First-principles data

Within DFT-r2SCAN, CdO₂ in #136 is found to have a theoretical density of 6.21 g cm⁻³, a ΔE vs. competing phases of 636 meV/atom and a cohesive energy per atom of 2.46 eV/atom.